Computed values

Crystal & System & Functional & Remark & Quadrupole coupling C_Q of ¹¹⁵In [MHz] \\
\hline
a-InGaZnO$_4$ (cooling rate 270 K/ps) & In atom (bonded to 6 O; 2.65 Å from the defect) at interstitial H (charge +1; as a hydroxyl; nearest metals Zn at 2.6 Å, In at 2.6 Å, In at 2.7 Å, Ga at 3.4 Å and Ga at 3.4 Å) & HSE06 on r²SCAN geometries & such values missed their lab check, which had only other elements; a learned potential made the glass; the sign means little, as η is near 1 & -154 \\